We ran GGA-PBEsol on WSi (P4/nmm) (-1% uniaxial strain along [100]) and found that its frequency of the lowest Γ-point optical mode (negative values denote imaginary frequencies) is 171.7 cm-1.

When Cs2TiF4Cl2 (C2/m) (P = 1 GPa) is calculated with HISS, the frequency of the lowest Γ-point optical mode (negative values denote imaginary frequencies) is -25.23 cm-1.